DFT results

Q: What does r2SCAN meta-GGA give for Si-site Ge in tetragonal Ti2RhSi2 (P4/mbm, #127) (substitution level 1/12)?
A: The a is 6.124 angstrom, the c-axis length is 3.893 angstrom, the average nearest-neighbor distance at the 9-coordinate dopant site is 2.594 angstrom and the atomic volume change ΔΩ/Ω_0 is 0.551 %.

Q: What does r2SCAN+D3(BJ) give for ZrSnSe4 (Cmc21)?
A: The a is 3.810 angstrom, the unit-cell edge length b is 15.36 angstrom, the c-axis length is 10.87 angstrom, the mass per unit volume is 5.490 g/cm³, the mean distance to the closest neighbouring atom is 2.557 angstrom and the average layer spacing d_avg is 7.680 angstrom.